DFT results

With HISS, we obtain for the (1 1 0) facet of CrRh2Te4 (space group C2/m) (7.5 Å film) (remark: doubtful: this k-mesh is coarse for a metal) a workfunction of 5.1 eV.
With MVS, we obtain for the (110) surface of GaSnBi (space group I4mm) (12.2 Å film) a workfunction of 4.0 eV.
With PBEsol+SOC, we obtain for the (110) surface of TiVFeCo (space group F-43m) (4.1 Å film) (remark: doubtful) a workfunction of 4.4 eV.
Calculations on the (1 0 0) facet of Mg2Pd3As2 (space group C2/m) (9.5 Å film) with LDA yield a workfunction of 4.8 eV.